Computed values

NiSi (Pnma), Pt-N pair (Pt on Ni's site and N off-centre on a vacant Ni site), MnP type structure, 96-site supercell, 3.56 Å apart, on lattice sites 3.85 Å apart, sharing 1 host neighbour, N beside 3 Si and 1 Ni by RPBE on rescaled r2SCAN geometries (remark: not checked against measurements; may include binding to the vacancy beside N) → binding energy (positive for attraction) 0.052 eV
Re adatom on free-standing O-doped 1H-TaS₂ monolayer (one upper-face S replaced by O) by rev-vdW-DF2 (remark: the same calculation in r2SCAN+rVV10 missed its lab check) → E_sheet + E_free atom − E_sheet+atom at the most stable site 6.81 eV, transition-state energy for penetration relative to the free atom -3.24 eV, adsorption energy at the most stable site relative to bulk Re, negative if more stable than the bulk 1.28 eV, E_f of the penetration transition state (μ_Re = bulk Re) 4.84 eV, most favorable site energy, adatom on the perfect sheet as reference -0.58 eV, energy difference between the penetration transition state and an adatom on the pristine sheet, positive if the transition state is higher 2.99 eV
one Ca atom on free-standing monolayer 1H-MoS2 with a 21.8° tilt boundary of pentagons and heptagons, with Mo-Mo bonds by RPBE on r2SCAN+rVV10 geometries (remark: the same calculation in r2SCAN+rVV10 missed its lab check) → E_sheet + E_free atom − E_sheet+atom at the most stable site 3.70 eV, most favorable site energy, adatom on the perfect sheet as reference -2.95 eV
Ru (P63/mmc), O-P pair (interstitial O and P on Ru's site), 96-site supercell, 1.67 Å apart, sharing no host neighbours, O beside 4 Ru by PBEsol on rescaled r2SCAN geometries (remark: not checked against measurements) → binding energy (positive for attraction) 1.345 eV
Mo (Im3̄m, #229), Cu-P pair (Cu on Mo's site and P on Mo's site), supercell, N_sites = 108 by RPBE on rescaled r2SCAN geometries (remark: the same calculation in r2SCAN missed its lab check on indium's pairs in Cu and Ag) → E_bind for the most energetically favourable geometry found (positive if bound) 0.133 eV
one Sr atom on free-standing monolayer 1H-WS2 with O in place of one S of the upper face by r2SCAN+rVV10 (remark: this method missed its lab check) → E_sheet + E_free atom − E_sheet+atom at the most stable site 2.04 eV, transition-state energy for penetration relative to the free atom 6.80 eV, adsorption energy at the most stable site relative to bulk Sr, negative if more stable than the bulk -0.06 eV, E_f of the penetration transition state (μ_Sr = bulk Sr) 8.78 eV, most favorable site energy, adatom on the perfect sheet as reference -0.78 eV, energy difference between the penetration transition state and an adatom on the pristine sheet, positive if the transition state is higher 8.06 eV
single Pb atom on free-standing ML 1T-TiS₂ with a top-bottom S vacancy pair at the shortest possible separation by RPBE on r2SCAN+rVV10 geometries (remark: the same calculation in r2SCAN+rVV10 missed its lab check; the empty opening is metastable) → E_sheet + E_free atom − E_sheet+atom at the most stable site 2.31 eV, transition-state energy for penetration relative to the free atom -0.73 eV, most favorable site energy, adatom on the perfect sheet as reference 0.45 eV, energy difference between the penetration transition state and an adatom on the pristine sheet, positive if the transition state is higher 2.03 eV
lone gold atom on a free-standing one-layer 1H-MoTe₂ membrane with one vacant Te column (two Te atoms missing) by rev-vdW-DF2 on r2SCAN+rVV10 geometries (remark: the same calculation in r2SCAN+rVV10 missed its lab check; at its deepest site the atom has taken the place of one Mo, which it pushed off) → E_sheet + E_free atom − E_sheet+atom at the most stable site 2.80 eV, most favorable site energy, adatom on the perfect sheet as reference -1.53 eV